interstitial H near the interface of pseudomorphic Si0.75Ge0.25 on Si(001), bonded to 2 Si (charge +1) or 1 Si (charge -1), 1.3 Å into Si from interface 1 / HSE06 (remark: one site in one model; a metastable level; this method missed its lab check) / energy of the +1/0 transition level relative to the valence-band edge of Si0.75Ge0.25: 0.67 eV / E_CBM(Si0.75Ge0.25) − ε(+1/0): 0.25 eV / Fermi energy relative to the Si VBM at which charge states +1 and 0 are equally stable: 0.93 eV / E_CBM(Si) − ε(+1/0): 0.20 eV / energy of the 0/-1 transition level relative to the valence-band edge of Si0.75Ge0.25: 0.37 eV / E_CBM(Si0.75Ge0.25) − ε(0/-1): 0.54 eV